Calculated properties

1. C₄NbSi₃ (space group P3m1), carbon-site nitrogen (site 2 of 4), 1 in 16: LAK (remark: doubtful: it includes the strain energy of another functional's geometry) substitution energy E_sub -2.20 eV
2. scheelite-type GeHfO₄, hafnium-site zirconium, 1 in 4: PET-OMat-S (machine-learned potential) substitution energy E_sub 0.31 eV
3. wurtzite MgTe (space group P6₃mc), tellurium-site arsenic, 1 in 18: MACE-MPA-0 (machine-learned potential) substitution energy E_sub 0.89 eV
4. AsIn₂Sb (space group P4̄m2), indium-site magnesium, 1 in 16: PET-OMAD-S (machine-learned potential) substitution energy E_sub -0.14 eV
5. Ta3CN2 (space group Cm), P substituting for N (site 1 of 2), 1 in 12: DFT (PBEsol) substitution energy E_sub 2.81 eV
6. TiNbRu4Al2 (space group P4/mmm), Zn substituting for Al (site 1 of 2), 1 in 8: DFT (r2SCAN) substitution energy E_sub 1.89 eV
7. rutile GeO2 (space group P42/mnm), F substituting for O, 1 in 16: optB88-vdW (remark: doubtful: it includes the strain energy of another functional's geometry) substitution energy E_sub 0.20 eV
8. HfIrO₈Ru₂ (space group Immm), oxygen-site nitrogen (next to 1 Hf and 2 Ru), 1 in 16: DFT (PBE) (remark: doubtful: it includes the strain energy of another functional's geometry) substitution energy E_sub 2.72 eV
9. Ca₃Ga₈ (space group C2/m), gallium-site tin (site 2 of 4), 1 in 24: DFT (PBEsol) substitution energy E_sub 0.12 eV
10. AgCuIn₄ (space group I422), silver-site platinum, 1 in 4: DFT (PBE) substitution energy E_sub -1.25 eV
11. O₂Si (space group C2), silicon-site gallium (site 2 of 3), 1 in 8: DFT (PBE) substitution energy E_sub 5.73 eV
12. CuPt-ordered GaInSb₂, indium-site silicon, 1 in 7: PET-OMat-S (machine-learned potential) substitution energy E_sub 0.75 eV
13. Y2CH2 (space group P-3m1), B substituting for C, 1 in 6: vdW-DF-C09 (remark: doubtful: it includes the strain energy of another functional's geometry) substitution energy E_sub 1.60 eV
14. CrSi₂ (space group I4/mmm), chromium-site vanadium, 1 in 9: DFT (r2SCAN) (remark: doubtful: it includes the strain energy of another functional's geometry) substitution energy E_sub -0.25 eV
15. calcite-type BGaO₃, gallium-site silicon, 1 in 8: MACE-MPA-0 (machine-learned potential) substitution energy E_sub -1.25 eV
16. CdHgS₃Zn (space group P3m1), zinc-site indium, under +2% of biaxial strain in the (0001) plane (on the ordered crystal's own axes), 1 in 4: optB88-vdW substitution energy E_sub 0.72 eV
17. CdMg3SeTe3 (space group Pmm2), In substituting for Mg (next to 1 Se and 3 Te), 1 in 12: WC (remark: doubtful: it includes the strain energy of another functional's geometry) substitution energy E_sub 1.97 eV
18. CuSi₂Zr (space group P4/nmm), silicon-site germanium (8-fold site), 1 in 16: DFT (PBEsol) substitution energy E_sub 0.08 eV
19. Al₂As₅In₃ (space group R3m), indium-site mercury (site 2 of 3), 1 in 12: DFT (PBEsol) substitution energy E_sub 0.99 eV
20. CdHgS₂ (space group R3m), sulfur-site iodine (next to 1 Cd and 3 Hg), 1 in 14: DFT (PBE) substitution energy E_sub 0.26 eV
21. YScIn2N4 (space group R3m), Zr substituting for Y, 1 in 4: DFT (PBEsol) substitution energy E_sub -0.07 eV
22. LiFeP (space group P4/nmm), As substituting for P, 1 in 8: DFT (PBEsol) (remark: doubtful: it includes the strain energy of another functional's geometry) substitution energy E_sub 0.72 eV
23. Nb₂P₃Ta (space group P6̄m2), niobium-site manganese, 1 in 8: PET-OMat-S (machine-learned potential) substitution energy E_sub 1.77 eV
24. AlGaO₃ (space group R3c), aluminum-site lead, 1 in 8: DFT (PBE) substitution energy E_sub 7.91 eV